DFT results

Task: estimate the r2SCAN+rVV10 result for a shorted FeCAP made of (001)-oriented Pca21 Hf0.5Zr0.5O2 and (100)-oriented, oxygen-terminated RuO2 electrodes (4 cation planes thick, ordered alloy, rutile RuO2 strained to fit the film, abrupt single-domain model, polarization counted from cubic fluorite, polarity named as it started, at the interface that the polarization points toward) (remark: not checked against measurements; the film distorted out of its phase; the film reconstructed here).
Answer: number of contacts per unit area between film Zr and electrode O atoms 6.3 per nm², minimum d(Zr–O) across the interface (film Zr, electrode O) 2.07 angstrom, avg. contact length, film Zr to electrode O 2.31 angstrom, number of contacts per unit area between film Hf and electrode Ru atoms 7.6 per nm², minimum d(Hf–Ru) across the interface (film Hf, electrode Ru) 2.70 angstrom and avg. contact length, film Hf to electrode Ru 3.34 angstrom

Task: estimate the r2SCAN+rVV10 result for a shorted FeCAP made of (001)-oriented Pca21 Hf0.5Zr0.5O2 and (100)-oriented, oxygen-terminated IrO2 electrodes (4 cation planes thick, ordered alloy, rutile IrO2 strained to fit the film, abrupt single-domain model, polarization counted from cubic fluorite, polarity named as it started, at the interface that the polarization points away from) (remark: not checked against measurements; the film distorted out of its phase; the film reconstructed here).
Answer: number of contacts per unit area between film Zr and electrode O atoms 5.0 per nm², minimum d(Zr–O) across the interface (film Zr, electrode O) 2.12 angstrom, avg. contact length, film Zr to electrode O 2.29 angstrom, number of contacts per unit area between film Zr and electrode Ir atoms 7.6 per nm², minimum d(Zr–Ir) across the interface (film Zr, electrode Ir) 2.83 angstrom and avg. contact length, film Zr to electrode Ir 3.35 angstrom